Sn3F8 (P2_1/c)
functional: a switching path
ideal switching field: 0.0 MV/cm

Cs2SnS3 (Cmcm)
functional: a symmetry test for polarity (on r²SCAN+rVV10's structure)
ideal switching field: 0.0 MV/cm

Ge7Sb2Se10 (R-3m)
functional: a symmetry test for polarity (on r²SCAN+rVV10's structure)
ideal switching field: 0.0 MV/cm

NaLi2FeF6 (R3)
functional: a switching path (energies and Berry phases in r²SCAN+U)
ideal switching field: 37.7 MV/cm